Computed values

- hexagonal YSi2(11-20)/orthorhombic Sr3GeO(100) interface: r2SCAN+rVV10 closest atomic contact across the interface 2.91 Å, interfacial dipole energy 1.66 eV
- cubic LaSn3(111)/hexagonal Pr(0001) interface: r2SCAN+rVV10 work per unit area to separate the interface into two free surfaces 1.86 J/m2, closest atomic contact across the interface 3.13 Å, contact potential 0.380 eV
- trigonal CaCd2P2(0001) on tetragonal HfO2(101): r2SCAN+rVV10 with HSE06 band edges Ev(CaCd2P2) - Ev(HfO2) 4.78 eV, Ec(CaCd2P2) - Ec(HfO2) 0.0908 eV
- cubic BP(110)/tetragonal Ba2PbO4(110) interface, coincidence cell 2: r2SCAN+rVV10 work per unit area to separate the interface into two free surfaces 1.84 J/m2, closest atomic contact across the interface 1.32 Å, interfacial dipole energy 0.486 eV